First-principles data

At the r²SCAN+rVV10 level, a (001)-oriented tetragonal Ba2AgAu4Sb3 surface (P-4m2) (terminated by a half-occupied layer of Au over Sb) shows a tensile surface stress τ averaged over in-plane directions of -0.6 N/m.
At the r2SCAN meta-GGA level, a (111)-oriented monoclinic Ba2Pt3O8 surface (C2/m) (terminated by O over PtO) shows a tensile surface stress τ averaged over in-plane directions of -0.5 N/m.
At the r2SCAN meta-GGA level, a (111)-oriented orthorhombic Ca2AgSi3 surface (Fmmm) (terminated by 2 Si over 2 Ca) shows a tensile surface stress τ averaged over in-plane directions of 0.8 N/m.
According to r2SCAN meta-GGA, a (110)-oriented B2 AuZn surface (terminated by AuZn over AuZn) has a tensile surface stress τ averaged over in-plane directions of 3.1 N/m.
At the r2SCAN meta-GGA level, a (132)-oriented orthorhombic MnFe5Al6 surface (Cmmm) (terminated by MnFe5Al6 over MnFe5Al6) shows a tensile surface stress τ averaged over in-plane directions of 2.0 N/m.
At the r2SCAN meta-GGA level, a (511)-oriented La327-2222 surface (Cmcm) (terminated by 5 O over La6Ni4O4) shows a tensile surface stress τ averaged over in-plane directions of 0.1 N/m.
At the r2SCAN meta-GGA level, a (0001)-oriented hexagonal CuIn surface (P6/mmm) (terminated by a half-occupied layer of In over Cu3In) shows a tensile surface stress τ averaged over in-plane directions of 2.0 N/m.
At the r2SCAN meta-GGA level, the (11-20) surface of Li2Pt (P6/mmm) (ending in Li2Pt over Li2Pt) shows a tensile surface stress τ averaged over in-plane directions of 0.2 N/m.
At the r2SCAN meta-GGA level, the (121) surface of Zr3Cu4Si4 (Immm) (ending in Cu over Si) shows a tensile surface stress τ averaged over in-plane directions of 2.0 N/m.
At the r2SCAN meta-GGA level, a (001)-oriented tetragonal HoBi2O4Br surface (P4/mmm) (terminated by a half-occupied layer of Br over Bi) (remark: 4f levels left out) shows a tensile surface stress τ averaged over in-plane directions of 0.3 N/m.
According to r2SCAN meta-GGA, a (0001)-oriented hexagonal Ni2Si3 surface (P63/mmc) (terminated by a half-occupied layer of Si over Ni) has a tensile surface stress τ averaged over in-plane directions of -1.0 N/m.
According to r2SCAN meta-GGA, a (10-10)-oriented hexagonal calcium zinc oxysulfide surface (P63mc) (terminated by a half-occupied layer of Zn2O2 over CaS) has a tensile surface stress τ averaged over in-plane directions of 0.6 N/m.
At the r²SCAN+rVV10 level, a (100)-oriented tetragonal Ag2CuTaTe4 surface (P-42m) (terminated by a half-occupied layer of Ag over 2 Te) shows a tensile surface stress τ averaged over in-plane directions of 0.1 N/m.
At the r2SCAN meta-GGA level, the (100) surface of Sc3RhC4 (Immm) (ending in Sc3RhC4 over Sc3RhC4) shows a tensile surface stress τ averaged over in-plane directions of 0.5 N/m.
At the r2SCAN meta-GGA level, a (110)-oriented cubic Ba2IrPtZn6 surface (Fm-3m) (terminated by a half-occupied layer of Zn over Ba2IrPtZn2) shows a tensile surface stress τ averaged over in-plane directions of 0.4 N/m.
At the r2SCAN meta-GGA level, the (102) surface of FePt2Zn (P4/mmm) (ending in FePt2Zn over FePt2Zn) shows a tensile surface stress τ averaged over in-plane directions of 2.9 N/m.
At the r2SCAN meta-GGA level, a (001)-oriented tetragonal Mn5GeB2 surface (I4/mcm) (terminated by a half-occupied layer of Ge over 2 Mn) shows a tensile surface stress τ averaged over in-plane directions of 1.3 N/m.
At the r²SCAN+rVV10 level, a (001)-oriented tetragonal La5Al4Br4 surface (I4/mcm) (terminated by a half-occupied layer of Br over Br) shows a tensile surface stress τ averaged over in-plane directions of 0.2 N/m.
At the r2SCAN meta-GGA level, the (100) surface of CoAs2 (P21/c) (ending in As over Co) shows a tensile surface stress τ averaged over in-plane directions of -0.3 N/m.
According to r2SCAN meta-GGA, the (10-12) surface of BaSrZn2Sn2 (P-3m1) (ending in Sn over Zn) has a tensile surface stress τ averaged over in-plane directions of 0.4 N/m.
At the r2SCAN meta-GGA level, the (001) surface of NbV2B4 (Immm) (ending in V over B) shows a tensile surface stress τ averaged over in-plane directions of 2.0 N/m.
At the r2SCAN meta-GGA level, a (111)-oriented orthorhombic Th3Tl5 surface (Cmcm) (terminated by Th over Th and 3 Tl) shows a tensile surface stress τ averaged over in-plane directions of 1.3 N/m.
According to r2SCAN meta-GGA, a (101)-oriented tetragonal Sc3RuGa2 surface (P4/mmm) (terminated by ScGa over ScRu) has a tensile surface stress τ averaged over in-plane directions of 1.8 N/m.
According to r2SCAN meta-GGA, the (210) surface of ZrCoP (Pnma) (ending in P over Zr) has a tensile surface stress τ averaged over in-plane directions of 2.3 N/m.
According to r2SCAN meta-GGA, a (2-1-14)-oriented trigonal Cr5S6 surface (terminated by 3 S over 5 Cr) has a tensile surface stress τ averaged over in-plane directions of 1.6 N/m.
At the r2SCAN meta-GGA level, the (001) surface of CeZn3 (Pnma) (ending in Ce over Zn) shows a tensile surface stress τ averaged over in-plane directions of 0.5 N/m.
According to r²SCAN+rVV10, a (11-20)-oriented rhombohedral perovskite cesium germanium chloride surface (terminated by Cl over CsGeCl) has a tensile surface stress τ averaged over in-plane directions of 0.1 N/m.
At the r²SCAN+rVV10 level, a (021)-oriented surface of tellurite (tellurium dioxide) (terminated by O over Te) shows a tensile surface stress τ averaged over in-plane directions of 0.2 N/m.
At the r²SCAN+rVV10 level, a (100)-oriented monoclinic BiSnBS4 surface (P21) (terminated by a half-occupied layer of S over B) shows a tensile surface stress τ averaged over in-plane directions of -0.1 N/m.
According to r2SCAN meta-GGA, the (100) surface of Y2AlGe3 (Pnma) (ending in Ge over Al) has a tensile surface stress τ averaged over in-plane directions of 0.6 N/m.
According to r2SCAN meta-GGA, a (10-12)-oriented trigonal BaY2S3 surface (P-3m1) (terminated by S over Y) has a tensile surface stress τ averaged over in-plane directions of 1.3 N/m.
At the r²SCAN+rVV10 level, a (001)-oriented tetragonal SrSnP surface (P4/nmm) (terminated by SrP over Sn) shows a tensile surface stress τ averaged over in-plane directions of 0.7 N/m.